When CoPd2H2 (cobalt palladium hydride) (space group R-3m) is calculated with r²SCAN, the maximum local moment m_max is 1.64 Bohr magnetons, the magnetisation μ_0M is 0.00 T, the abs(P(E_F)) is 0.00 % and the E(lowest non-FM order) − E(FM) is -17 meV per magnetic atom.
We ran r2SCAN+rVV10 on Rb2CuPd2S4 (space group Pm) and found that its net spin moment is 0.00 μB/atom.
When Ag2HfIrO5 (silver hafnium iridium oxide) (space group P4_2/mcm) is calculated with r²SCAN, the maximum local moment m_max is 0.98 Bohr magnetons, the magnetisation μ_0M is 0.00 T and the E(lowest non-FM order) − E(FM) is -66 meV per magnetic atom.
We ran r2SCAN+rVV10 on TiTa2O7 (titanium tantalum oxide) (space group Pnma) and found that its mean atomic volume is 11.4 Å³ per atom.
When CaIrO3-type magnesium metasilicate is calculated with r²SCAN, the enthalpy of formation is -2.82 eV atom⁻¹. In experiments on MgSiO3 (α1), the formation enthalpy is -1548.9 kJ/mol (298 K).
We ran r2SCAN+U on V2MoO5 (vanadium molybdenum oxide) (space group Cc) and found that its enthalpy of formation is -2.33 eV atom⁻¹.
When Li4BaTe3 (lithium barium telluride) (space group P4/mmm) is calculated with r2SCAN+rVV10, the net spin moment is 0.00 μB/atom.
We ran PBEsol+DMFT at 600 K with a fixed double counting, paramagnetic on CrTa8Nb7S8 (chromium tantalum niobium sulfide) (space group P4mm) (double counting: fixed, bands: pbesol, kelvin: 600) and found that its calculated paramagnetic-phase band gap from dynamical mean-field theory is 0.0 eV, its long-lived local magnetic moment (DMFT) is 3.54 Bohr magnetons and its equal-time local moment from DMFT is 3.8 Bohr magnetons.
We ran r2SCAN+rVV10 on Zr2PON (space group Pnma) and found that its net spin moment is 0.00 μB/atom.
When Y2PtO5 (yttrium platinum oxide) (space group P2_1/c) (no spin) is calculated with r²SCAN, the enthalpy of formation is -2.68 eV atom⁻¹.
When Yb2Si (space group Fm-3m) is calculated with r²SCAN, the density ρ is 7.41 g/cm^3 and the cohesive energy per atom is 3.47 eV atom⁻¹.
When FeThN2 (iron thorium nitride) (space group P4/mmm) is calculated with r²SCAN, the mean atomic volume is 12.9 Å³ per atom.
We ran r²SCAN on V12O29 (vanadium oxide) (space group P1) and found that its mean atomic volume is 11.7 Å³ per atom.
When the Lu-Y-Mn compound LuYMn4 (space group F-43m) is calculated with r²SCAN, the maximum local moment m_max is 3.82 Bohr magnetons, the magnetisation μ_0M is 0.00 T, the abs(P(E_F)) is 0.00 % and the E(lowest non-FM order) − E(FM) is -278 meV per magnetic atom.
We ran r²SCAN on PdHf2O6 (space group Pbcn) and found that its mean atomic volume is 11.8 Å³ per atom.
We ran r2SCAN+rVV10 on Rb3PbO (rubidium lead oxide) (space group R-3m) (remark: without spin-orbit coupling) and found that its calculated bandgap energy is 0.00 eV.
When calcium orthoborate (Ca3(BO3)2) (space group R-3c) is calculated with DD-r2SCANH, the calculated bandgap energy is 8.60 eV.
We ran r²SCAN on BaMgMoO5 (barium magnesium molybdenum oxide) (space group P2_12_12_1) and found that its enthalpy of formation is -2.73 eV atom⁻¹.
We ran r2SCAN+U on spherocobaltite (cobalt carbonate) and found that its average voltage vs. Li down to 1.5 V is 2.49 V, its specific capacity for lithium down to 1.5 V is 451 mAh/g, its relative volume change upon reaction with lithium down to 1.5 V is 47 % and its theoretical Co redox share of the capacity, assuming full reduction is 100 %.
We ran r²SCAN on the (010) surface of RhPdSn (space group Pnma) and found that its surface energy σ is 1.46 J m-2.
We ran a learned potential, on a structure that the potential relaxed and DFT didn't on Y2IrSe5 (space group Pmn21) and found that its volume after relaxation with a machine-learning interatomic potential instead of DFT is 24.18 Å³ per atom, its MLIP formation energy (MLIP-relaxed structure, no DFT relaxation) is -1.340 eV atom⁻¹ and its ΔE_MLIP vs. competing phases (MLIP-relaxed, not DFT-relaxed) is 185 meV per atom.
When CuZn9O10 (space group P1) is calculated with r2SCAN+U+rVV10, the calculated bandgap energy is 1.04 eV.
When the Hf-Mn-Co-Ru compound HfMn3Co3Ru (space group R-3m) is calculated with r²SCAN, the mean atomic volume is 13.2 Å³ per atom.
We ran r²SCAN on BiPbAlGaMgLi (space group P4/mmm) and found that its net spin moment is 0.00 μB/atom.
When ZnGaCN3 (space group P-42_1m) is calculated with r2SCAN+rVV10, the net spin moment is 0.00 μB/atom.
When Ga3P4 (space group P1) is calculated with r2SCAN+rVV10, the mean atomic volume is 20.1 Å³ per atom.
When the (10-14) face of Mg2NbN3 (magnesium niobium nitride) (space group R3c) is calculated with r²SCAN, the surface energy σ is 1.44 J m-2.
We ran r²SCAN on the Ti-Au compound TiAu6 (space group C2/m) and found that its mean atomic volume is 17.3 Å³ per atom.
When Ba3YN3 (barium yttrium nitride) (space group C2/m) is calculated with r²SCAN, the mean atomic volume is 23.5 Å³ per atom.
We ran r²SCAN on HfV6Rh (space group P4/mmm) and found that its enthalpy of formation is -0.08 eV atom⁻¹.
When the Mn-Fe compound Mn9Fe (space group C2/m) is calculated with r²SCAN, the enthalpy of formation is 0.02 eV atom⁻¹.
We ran r²SCAN on CsRb3Au4 (space group Pmm2) and found that its net spin moment is 0.00 μB/atom.